Calculated properties

## PtNiGeSi (Pmn2₁, #31)
PET-OMat-S (machine-learned potential) results
lowest Γ-point phonon frequency excluding acoustic modes (imaginary reported as negative): 67.18 cm^-1

## Ga2AlPAs2 (P3m1), -1% biaxial strain in the (0001) plane
DFT (PBE) results
lowest Γ-point phonon frequency excluding acoustic modes (imaginary reported as negative): 59.81 cm^-1

## TiSn2SiO8 (P-1)
rigid-ion Morse (force field) results
lowest Γ-point phonon frequency excluding acoustic modes (imaginary reported as negative): 153.5 cm^-1

## Cs₂InYBr₆ (Fm3̄m, #225)
MACE-MPA-0 (machine-learned potential) results
lowest Γ-point phonon frequency excluding acoustic modes (imaginary reported as negative): -29.50 cm^-1

## TiMoS₅ (Pm, #6)
PET-OMAD-S (machine-learned potential) results
lowest Γ-point phonon frequency excluding acoustic modes (imaginary reported as negative): -38.21 cm^-1

## TaSiC₂ (P3m1, #156)
PET-MAD-S 1.6 (machine-learned potential) results
lowest Γ-point phonon frequency excluding acoustic modes (imaginary reported as negative): 87.22 cm^-1

## Zn₂NCl (P3m1, #156)
PET-OMat-S (machine-learned potential) results
lowest Γ-point phonon frequency excluding acoustic modes (imaginary reported as negative): 76.50 cm^-1

## Si₃Ge₂Sn (P3m1, #156)
DFT-LDA results
lowest Γ-point phonon frequency excluding acoustic modes (imaginary reported as negative): 59.31 cm^-1

## Al₂NP (R3m, #160)
DFT-LDA results
lowest Γ-point phonon frequency excluding acoustic modes (imaginary reported as negative): 149.6 cm^-1

## trigonal tellurium (P3₁21, #152)
DFT (PBE) results
lowest Γ-point phonon frequency excluding acoustic modes (imaginary reported as negative): 82.01 cm^-1

## ordered CdSe₀.₅Te₀.₅ (P4̄m2, #115)
DFT (PBEsol) results
lowest Γ-point phonon frequency excluding acoustic modes (imaginary reported as negative): 37.15 cm^-1

## BAl2AsSb2 (P3m1)
PET-OMAD-S (machine-learned potential) results
lowest Γ-point phonon frequency excluding acoustic modes (imaginary reported as negative): 52.14 cm^-1